DFT results

Q: What does r2SCAN+rVV10 give for monoclinic AgAl$_{2}$Cl$_{7}$ (space group Cc)?
A: The E$_{f}$ is -1.59 eV/atom.

Q: What does DFT-r2SCAN give for CsSe3Cl (space group P2)?
A: The E$_{f}$ is -0.86 eV/atom.

Q: What does DFT-r2SCAN give for monoclinic MnGe$_{4}$Te$_{5}$ (space group Cm)?
A: The E$_{f}$ is -0.11 eV/atom.

Q: What does DFT-r2SCAN give for rhombohedral BeSn(BO$_{3}$)$_{2}$ (space group R$\bar{3}$)?
A: The E$_{f}$ is -2.29 eV/atom.